Calculated properties

gas-phase electron-impact dissociative ionization e + NiOF → NiO⁺ + F + 2e
functional: r²SCAN-D4//ωB97X-D3(BJ)
remark: not checked against measurements
thermochemical threshold E_th(0 K): 13.99 eV

amorphous Ga-Zn oxide (Ga:Zn = 1:5), 11 O atoms (those within 4 Å of the defect) at interstitial H (charge -1; as H on metal; nearest metals Zn at 1.6 Å, Zn at 1.7 Å, Zn at 2.2 Å, Zn at 2.8 Å and Zn at 3.2 Å)
functional: r²SCAN
remark: not checked against measurements; a learned potential made the glass; usually not the lowest form at this charge; includes a lasting rearrangement of the glass; without the cell's charged background, about 0.2 eV higher per unit of positive charge
average initial-state O 1s BE shift vs. the same atoms in the defect-free cell: -0.14 eV

P on Si's site with added H near the interface of SiO2 on Si(001), 3.7 Å into the Si from interface 1
functional: HISS
remark: one site in one model; its depth differs with its charge; not checked against measurements
binding energy of H relative to a free H atom (positive if bound), charge state +1 before and after binding: 0.99 eV

non-crystalline In–Ga–Zn oxide with [In]:[Ga]:[Zn] = 3:1:2, 36 In atoms, undefected host, quenched structure no. 3
functional: LAK on r²SCAN geometries
remark: such values missed their lab check, which had only other elements; a learned potential made the glass
average magnitude of the ¹¹⁵In quadrupole coupling constant C_Q over all In atoms: 195 MHz
mean abs(C_Q) of ¹¹⁵In (17 sites, In–O CN = 5): 207 MHz
mean abs(C_Q) of ¹¹⁵In (18 sites, In–O CN = 6): 187 MHz

non-crystalline In–Ga–Zn oxide with [In]:[Ga]:[Zn] = 1:1:2, O atom (bonded to 3 In and 1 Zn; 3.00 Å from the defect) at an O vacancy (charge 0; the missing O was bonded to 3 In and 1 Zn; nearest metals In at 1.8 Å, Zn at 1.8 Å, In at 2.2 Å, In at 2.9 Å and Zn at 3.7 Å)
functional: LAK on r²SCAN geometries
remark: such values missed their lab check; a learned potential made the glass
¹⁷O QCC (C_Q): -1.53 MHz

loss of the cyclo-CCH₂CH₂CHCHCH₂CH₂CH ligand from Ru(cyclo-CCH₂CH₂CHCHCH₂CH₂CH)(CH₂CHCH₂)₂* to the Ru(0001) surface, leaving Ru(CH₂CHCH₂)₂*
functional: RPBE//rev-vdW-DF2
remark: the barrier may be far too high, as the path may not begin at the reactant's lowest pose
energy barrier for the surface reaction from the adsorbed initial state: 0.80 eV

Σ37 (750)[001] symmetric tilt grain boundary in fcc Cu
functional: GGA-PBEsol
remark: the same calculation in r2SCAN missed its lab check
γ_GB: 0.809 J/m^2

cubic diindium trioxide, F-N pair (F(O)–N(O)), q = +1, S = 1/2, approximately C1 symmetry
functional: HSE
sum of F atomic spin populations: 0.01 electrons
sum of In atomic spin populations: 0.00 electrons
sum of N atomic spin populations: 0.86 electrons
sum of O atomic spin populations: 0.13 electrons

non-crystalline In–Ga–Zn oxide with [In]:[Ga]:[Zn] = 2:1:3, In atom (bonded to 5 O; to 6 O without the defect; 2.92 Å from the defect) at interstitial H (charge -1; as H on metal; nearest metals Zn at 1.6 Å, Zn at 1.7 Å, In at 2.9 Å, In at 3.1 Å and Zn at 3.3 Å)
functional: HSE06 on r²SCAN geometries
remark: such values missed their lab check, which had only other elements; a learned potential made the glass; usually not the lowest form at this charge; the sign means little, as η is near 1
¹¹⁵In nuclear quadrupole coupling constant (C_Q): -161 MHz

reaction AlCpI* → Al(Cp)* + I* on Al/Ni-terminated NiAl(110)
functional: optB88-vdW//rev-vdW-DF2
remark: this method puts whole depositions too far uphill
reaction energy relative to isolated adsorbed species, without coadsorbate interactions: -0.41 eV

low-density amorphous SiO₂, one HCl molecule, lowest-energy site in one cell, centered 3.29 Å from the nearest atom of the pristine glass, shortest contact H–O 2.01 Å
functional: rev-vdW-DF2 on r²SCAN+rVV10 geometries
remark: not checked against measurements; the glass is a bond-switching model
solution energy E_sol (gas-phase reference, negative = bound): -0.36 eV

Si0.5Ge0.5(100)-(2×1), with one H on each dimer atom, O atom (in ClMoO2; bonded to Mo; one of 2 alike) of the adsorbed product of the step Si-H* + MoO2Cl2 → Si-MoO2Cl* + HCl, coverage 0.82 per nm²
functional: r²SCAN on r²SCAN+rVV10 geometries
remark: one random arrangement of the alloy; the product may have lower forms
Bader charge on O in the ground state: -0.82 e

gas-phase adduct of CoCl₂ with N₂H₄ preceding protonolysis to Co(NH₂NH)Cl and HCl, spin quartet
functional: ωB97X-D3(BJ)
relative entropy at 298 K and 1 bar (vs. separated reactants): -128.4 J/(mol K)
net Hirshfeld charge on the first reactant moiety: -0.26 e
excess of spin-up over spin-down electrons on the first reactant's atoms: 2.92

C solute at an interstitial site of the Σ27 (1 -4 1)/(-11 -4 5) asymmetric boundary in fcc Rh, 35.4°, ML-potential energy ranking 117 of 129 (1 = lowest energy), solute loading 1.09 atoms per nm²
functional: r²SCAN
shortest C–Rh interatomic distance: 1.85 Å
net Bader charge of the C solute atom: -0.41 e
atomic volume of the C solute (Voronoi): 9.6 Å3

InGaZnO₄ (amorphous, low density, 4.75 g/cm³), Zn atom (bonded to 4 O at 1.97 to 2.02 Å), undefected host, quenched structure no. 3
functional: HSE06 on r²SCAN geometries
remark: such values missed their lab check; a learned potential made the glass
electric quadrupole interaction constant C_Q(⁶⁷Zn): 11.2 MHz

o-Hf₀.₅Zr₀.₅O₂ (Pca2₁, polar), (001) growth plane, +2% biaxial strain, disorder represented by a single quasi-random Hf₁₆Zr₁₆O₆₄ supercell
functional: GGA-PBEsol
remark: not checked against measurements
cell length a: 5.347 Å
unit-cell dimension along the b axis: 5.135 Å
cell length c: 4.996 Å